Computed values

PET-OMat-S (machine-learned potential) predicts that Ni2InSn3 (#115) has a total energy with respect to the Pn-3m-ordered phase of 1.255 meV per atom.